According to PBEsol+DMFT, calcium molybdenum indium nitride (Ca$_{2}$MoInN) (P4/mmm, tetragonal) has a long-time d-shell moment in the paramagnet (maximum over sites) of 1.323 μ_B, an instantaneous d-shell moment (maximum over sites) of 2.189 μ_B and a QP mass enhancement of 2.644. According to PBEsol+DMFT, intermetallic FePt$_{2}$Hg (P4/mmm, tetragonal) (in the FePt$_{2}$Zn lattice) has a long-time d-shell moment in the paramagnet (maximum over sites) of 2.603 μ_B and an instantaneous d-shell moment (maximum over sites) of 2.818 μ_B.